DFT results

formula & symmetry & system & method & largest spin moment on one atom [μB] \\
\hline
O3-type NaRuO₂ & - & - & DFT (PBE) & 0.847 \\
VHfZrNbO₈ & I4̄ & 4.5 GPa & HSEsol & 1.848 \\